Computed values

r2SCAN gives monoclinic Fe2Ni5 [C2/c, No. 15] a net spin moment of 1.37 μB/atom.

r2SCAN predicts that trigonal Ag8Al7O16Ta [P-3m1, No. 164] has an E_f of -2.08 eV/atom.

B3LYP predicts that triclinic Al15Cu16GaS8Se24 [P1, No. 1] has a volume per atom of 22.0 Å³ per atom.

r²SCAN+rVV10 gives orthorhombic CdPrRbTe3 [Cmcm, No. 63] (remark: 4f moments left out) a net spin moment of 0.00 μB/atom.

r2SCAN gives Ni5Ir [C2/m] an E_f of 0.01 eV/atom.

r2SCAN predicts that Sc2NiGe [P21/m] has a volume per atom of 17.8 Å³ per atom.

r²SCAN+rVV10 predicts that monoclinic Nb2O8ZnZr [C2/c, No. 15] has an E_f of -2.97 eV/atom.

HSE06 gives monoclinic As3Ga5Te3 [Cm, No. 8] a computed bandgap energy of 0.94 eV.

r2SCAN gives triclinic Bi3Nb12O36Ru (100) [P1, No. 1] (remark: perhaps lowered by a distortion) a γ_surf of 0.75 J m⁻².

G₀W₀@r²SCAN gives monoclinic sodium tellurite (Na2TeO3) [P2_1/c, No. 14] a computed E_g (G0W0) of 5.44 eV.

r2SCAN gives a dilute Ge solute in TiNbN2 [P4/mmm] a N-site substitutional solution enthalpy of Ge of 3.82 eV, an enthalpy of solution of Ge substituting for N at the solubility limit of 4.28 eV and a ΔV per Ge-for-N substitution of 13.3 Å3.

r2SCAN predicts that hexagonal Fe3Mo2Si (11-22) [P6_3/mmc, No. 194] has a workfunction of 4.25 eV.

RPBE gives tetragonal PbPd5Sb (112) [P4/mmm, No. 123] an OH adsorption energy (RPBE) of 0.55 eV, an OOH adsorption energy (RPBE) of 3.79 eV and an E_ads(OH) − E_ads(OOH) (RPBE) of -3.245 eV.

r2SCAN predicts that tetragonal La16NiSi11 (101) [P-4, No. 81] (spin polarization neglected) has a γ_surf of 1.01 J m⁻².

r2SCAN predicts that orthorhombic Al6CaFe6 [Immm, No. 71] has a bulk modulus B_0 of 115 GPa.

G₀W₀@r²SCAN (with r²SCAN's spin-orbit coupling added) gives monoclinic As15O24Y [Pm, No. 6] a computed spin-orbit-corrected G0W0 minimum direct gap of 4.55 eV and a computed energy of the minimum direct gap above E_g in G₀W₀ with SO coupling of 0.05 eV.

r²SCAN+rVV10 gives RbCaAs [P4/nmm] a shear elastic modulus of 12 GPa and a modulus of elasticity in tension of 31 GPa.

r²SCAN+rVV10 predicts that diindium pentatelluride(I) [Cc, No. 9] has a bulk modulus B_0 of 19 GPa.

r2SCAN gives cubic copper germanide (Cu3Ge) [Pm-3m, No. 221] a bulk modulus B_0 of 144 GPa.

r2SCAN predicts that titanium tin carbide MAX phase (10-10) has a workfunction of 3.94 eV.

r²SCAN+U gives PbV12O30 [P1] a net spin moment of 0.00 μB/atom.

band alignment in G0W0 (on r²SCAN's bands) predicts that the (0001) surface of Bi4GeS7 [P-3m1] has a G0W0 ionization potential of 6.58 eV, an electron affinity χ at the G_0W_0 level of 5.46 eV, a hole barrier height Φ_h from CdTe (G0W0, most stable facet) of 0.29 eV, a lower of the electron and hole barriers from CdTe (G0W0) of -0.97 eV and a G₀W₀ CBO vs. CdTe at the lowest-energy facet of -0.97 eV.

r²SCAN+rVV10 gives the (111) facet of cubic rubidium aluminate (RbAlO2) [Fd-3m, No. 227] (remark: from the mean of two faces 0.8 eV apart; the crystal distorts in a learned potential) a semilocal ionization energy of 4.81 eV and a CBM depth below vacuum (semi-local functional) of 0.58 eV.

r2SCAN gives orthorhombic AsKO5Sn [Pna2_1, No. 33] a volume per atom of 15.6 Å³ per atom.

r2SCAN predicts that MgPd8Sb2 [P4/mmm] has an E_f of -0.30 eV/atom.

r2SCAN gives tetragonal AgAlMg14 [P4/mmm, No. 123] a mass per unit volume of 2.30 g/cm3, an energy relative to competing phases of 36 meV per atom, a crystal binding energy relative to isolated atoms of 1.90 eV/atom and a DOS at the Fermi level of 0.37 per eV per atom.

PBEsol gives hexagonal Pd2Pt3Sr (30-31) [P6/mmm, No. 191] a workfunction of 4.37 eV.

r²SCAN+rVV10 gives monoclinic S3V [P2_1/m, No. 11] a bulk modulus B_0 of 43 GPa.

G₀W₀@r²SCAN predicts that alpha-bismuth oxide (start: r²SCAN) has a min. E_g^dir (G0W0, r2SCAN start) of 3.66 eV and a minimum direct gap minus fundamental gap from G0W0 on top of r2SCAN of 0.19 eV. As measured, Bi2O3 (β, tetragonal, P-421c) has a band gap of 2.58 eV.

r2SCAN predicts that orthorhombic Ba2O7Sb2 [Cmcm, No. 63] has a computed bandgap energy of 0.00 eV.

r²SCAN+rVV10 gives Cs3Hg6Bi [R3m] a shear elastic modulus of 7 GPa and a modulus of elasticity in tension of 18 GPa.

r2SCAN predicts that cubic Fe15Ir [Pm-3m, No. 221] has a shear elastic modulus of 62 GPa and a modulus of elasticity in tension of 168 GPa.